Simulation summary

hydroxylated α-Al2O3(0001) surface with 15.3 bridging OH groups per nm², adsorbed product of the step O-H* + Zr(NEtMe)4 → O-Zr(NEtMe)3* + HNEtMe, at a coverage of 0.73/nm² by r²SCAN on r²SCAN+rVV10 geometries (remark: the product may have lower forms) → adsorption-induced vacuum level shift ΔE_vac (relative to the surface without adsorbate) 0.57 eV
(101) face of alpha-cristobalite SiO2 with 2.4 O-bound trimethylsilyl groups and 2.4 OH groups per square nanometre, intact adsorbed MoCl5, at a coverage of 0.61/nm² by r²SCAN on r²SCAN+rVV10 geometries (remark: one of several forms of this termination) → adsorption-induced vacuum level shift ΔE_vac (relative to the surface without adsorbate) 0.35 eV
clean (110) surface of GaAs, intact adsorbed GaMe3, at a coverage of 0.74/nm² by r²SCAN on r²SCAN+rVV10 geometries (remark: at best metastable, as a reacted form is lower) → adsorption-induced vacuum level shift ΔE_vac (relative to the surface without adsorbate) -0.03 eV
F-terminated m-HfO2(-111) (18.3 F nm⁻²), intact adsorbed TiCl4, at a coverage of 0.76/nm² by r²SCAN on r²SCAN+rVV10 geometries (remark: the surface is metastable, as it has a lower form; partly dissociated, with a bond stretched by over 18%; a bond of the surface opens) → adsorption-induced vacuum level shift ΔE_vac (relative to the surface without adsorbate) 0.19 eV
clean (100) surface of germanium with p(2×2) ordering of buckled dimers, reacted SiI4 (split into I2Si (on Ge) and 2 × I (on Ge)), at a coverage of 0.78/nm² by r²SCAN on r²SCAN+rVV10 geometries (remark: other products may be lower) → adsorption-induced vacuum level shift ΔE_vac (relative to the surface without adsorbate) 0.25 eV
pristine β-Si3N4(0001), intact adsorbed HfCp(NMe2)3, at a coverage of 0.67/nm² by r²SCAN on r²SCAN+rVV10 geometries (remark: the surface is metastable, as it has a lower form; partly dissociated, with a bond stretched by over 18%; at best metastable, as a reacted form is lower) → adsorption-induced vacuum level shift ΔE_vac (relative to the surface without adsorbate) -1.32 eV
hydroxyl-terminated bixbyite Y2O3(111) with 3.1 bridging OH groups per square nanometer, adsorbed product of the step O-H* + ZnEt2 → O-ZnEt* + C2H6, at a coverage of 0.52/nm² by r²SCAN on r²SCAN+rVV10 geometries (remark: the product may have lower forms) → adsorption-induced vacuum level shift ΔE_vac (relative to the surface without adsorbate) 0.33 eV
clean 4H-SiC (11-20), reacted acetylacetone (enol) (split into C5H7O2 (on C and Si) and H (on C)), at a coverage of 0.93/nm² by r²SCAN on r²SCAN+rVV10 geometries (remark: other products may be lower) → adsorption-induced vacuum level shift ΔE_vac (relative to the surface without adsorbate) -0.58 eV
bare zinc-blende ZnS(110), reacted O3 (split into 3 × O (on S and Zn)), at a coverage of 0.82/nm² by r²SCAN on r²SCAN+rVV10 geometries (remark: other products may be lower) → adsorption-induced vacuum level shift ΔE_vac (relative to the surface without adsorbate) 0.38 eV
Si0.5Ge0.5(100)(2×1) surface with one chlorine atom bonded to each end of every dimer, reacted O3 (split into 2 × O (on Si) and O (on Ge and Si)), at a coverage of 0.82/nm² by r²SCAN on r²SCAN+rVV10 geometries (remark: one random arrangement of the alloy; other products may be lower) → adsorption-induced vacuum level shift ΔE_vac (relative to the surface without adsorbate) 0.04 eV